## orthorhombic Ag3Co2Cu3 [Amm2, No. 38], under +1.5% shear between [010] and [001]
DFT (PBEsol) results
average distance from each atom to its closest neighbor: 2.528 angstrom
minimum first-shell distance around Ag: 2.625 angstrom
d_max from Ag to its first coordination shell: 2.952 angstrom

## tetragonal Cr2Si2Y [I4/mmm, No. 139], (001) plane strained biaxially by +2%, remaining dimensions unchanged
DFT (PBEsol) results
average distance from each atom to its closest neighbor: 2.548 angstrom
minimum first-shell distance around Cr: 2.425 angstrom
d_max from Cr to its first coordination shell: 2.425 angstrom

## tetragonal MnNb4 [I4/m, No. 87], using the V4Mn cell parameters
r2SCAN meta-GGA results
average distance from each atom to its closest neighbor: 2.495 angstrom
mean bond length between the Nb site and its 14 nearest neighbours: 2.710 angstrom

## Sb4S3 [R-3m], -1.5% biaxial strain in the (0001) plane, other dimensions held
r²SCAN+D3(BJ) results
average distance from each atom to its closest neighbor: 2.741 angstrom
minimum first-shell distance around S: 2.660 angstrom
d_max from S to its first coordination shell: 2.891 angstrom

## cubic CGeY3 [Pm-3m, No. 221], using the Y3SnC cell parameters
r2SCAN meta-GGA results
average distance from each atom to its closest neighbor: 2.646 angstrom
mean bond length between the Ge site and its 12 nearest neighbours: 3.455 angstrom

## tetragonal CuPt12Re3 [P4/mmm, No. 123], under +4.5% shear between [001] and [100]
r2SCAN meta-GGA results
average distance from each atom to its closest neighbor: 2.693 angstrom
minimum first-shell distance around Pt: 2.671 angstrom
d_max from Pt to its first coordination shell: 2.910 angstrom

## orthorhombic Au6InSb [Pmm2, No. 25], +3% strain along the [100] axis, no transverse cell relaxation
r2SCAN meta-GGA results
average distance from each atom to its closest neighbor: 2.894 angstrom
minimum first-shell distance around Sb: 2.853 angstrom
d_max from Sb to its first coordination shell: 3.123 angstrom

## MnPt7 [I4/mmm], +2.25% uniaxial strain along [001], other dimensions held
DFT (PBEsol) results
remark: doubtful: the k-mesh, or the interpolation on it, may be too coarse
average distance from each atom to its closest neighbor: 2.766 angstrom
minimum first-shell distance around Mn: 2.766 angstrom
d_max from Mn to its first coordination shell: 2.783 angstrom

## trigonal Ge3SSe3Te2 [P3m1, No. 156], (0001) plane strained biaxially by -3.6%, remaining dimensions unchanged
r²SCAN+D3(BJ) results
average distance from each atom to its closest neighbor: 2.566 angstrom
minimum first-shell distance around Ge: 2.434 angstrom
d_max from Ge to its first coordination shell: 2.516 angstrom

## orthorhombic Ca2CdTe3 [Immm, No. 71], using the Ca2MgTe3 cell parameters
DFT (PBEsol) results
average distance from each atom to its closest neighbor: 3.045 angstrom
mean bond length between the Cd site and its 6 nearest neighbours: 3.038 angstrom

## orthorhombic AlCu6Ti5 [Immm, No. 71], (010) plane strained biaxially by +1.6%, remaining dimensions unchanged
r2SCAN meta-GGA results
average distance from each atom to its closest neighbor: 2.585 angstrom
minimum first-shell distance around Ti: 2.595 angstrom
d_max from Ti to its first coordination shell: 3.228 angstrom

## rhombohedral Al5Cu2 [R-3m, No. 166], (0001) plane strained biaxially by +1.6%, remaining dimensions unchanged
r2SCAN meta-GGA results
average distance from each atom to its closest neighbor: 2.660 angstrom
minimum first-shell distance around Cu: 2.592 angstrom
d_max from Cu to its first coordination shell: 2.822 angstrom